DFT results

HSE06 predicts that RbHgScF₆ (space group P312, #149) (under uniaxial strain of +2.4% in the [112̄0] direction) has a calculated band gap of 5.38 eV.
HSE06 gives In₂Al₂N₃As (space group Cmm2, #35) (at 3 gigapascals) a calculated band gap of 0.00 eV.
PBEsol+D3(BJ) gives ordered Mg₀.₅Zn₀.₅S₀.₇₅Te₀.₂₅ (space group R3m, #160) a calculated band gap of 0.22 eV.
HSE06 gives Hf₃C₂N (space group P3̄m1, #164) (sheared by +1.8% between the [0001] and [11̄00] axes) a calculated band gap of 0.00 eV.
HSE06 gives ordered Ti₁.₅Hf₀.₅CN (space group Cmmm, #65) a calculated band gap of 0.00 eV.
r2SCAN gives Au₇Rh (space group Fm3̄m, #225) a calculated band gap of 0.00 eV.
BLYP predicts that FeAuF₆ (space group R3̄, #148) (biaxially strained by -1.6% in the (101̄0) plane) has a calculated band gap of 0.38 eV.
HSE06 gives Na₂HgSiSeTe₃ (space group Cm, #8) a calculated band gap of 0.95 eV.
PBEsol gives VIrRhZn (space group Imm2, #44) a calculated band gap of 0.00 eV.
PBEsol gives InAl₃N₃As (space group R3m, #160) a calculated band gap of 0.00 eV.
rev-vdW-DF2 predicts that Mg₂SiO₄ (space group P3̄m1, #164) (biaxially strained by +3% in the (0001) plane) has a calculated band gap of 4.50 eV. Experimentally, unstrained Mg2SiO4 (forsterite, Pnma) has an optical gap of 7.5 eV (single crystal, onset of absorption, possibly excitonic, band gap may be higher, optical transmission).
HSE06 gives ordered Sn₀.₅Ge₀.₅ (space group P6̄m2, #187) (under uniaxial strain of -1.5% in the [0001] direction) a calculated band gap of 0.00 eV.
r2SCAN predicts that NbCr₂ (space group Fd3̄m, #227) (constrained to the VCr₂ lattice) has a calculated band gap of 0.00 eV.
HISS predicts that Sc2RuAgC (space group P4/mmm) has a calculated band gap of 0.00 eV.
HSE06 gives Zr₃Ag₂AuAl₃ (space group P6̄2m, #189) a calculated band gap of 0.00 eV.
HSE06 gives Cd₄Zn₃Te₇ (space group R3m, #160) a calculated band gap of 1.62 eV.